| formula | system | functional | ZPVE correction to the activation barrier from the adsorbed state [eV] | ZPE(TS) − ZPE(separated reactants) [eV] | zero-point correction to the adsorption energy before reaction [eV] | reaction ZPE change, ΔZPE_rxn (product minus separated reactants) [eV] |
|---|---|---|---|---|---|---|
| Si(100)-(2×1) passivated with one H per dimer atom (two per dimer) | etch step (*Si)2(*SiH)SiF + HCl(g) → (*Si)2SiClF + *SiH2 (HCl breaking the Si-Si dimer bond), 1.18 nm² cell | r²SCAN+rVV10 | -0.07 | -0.02 | 0.04 | 0.07 |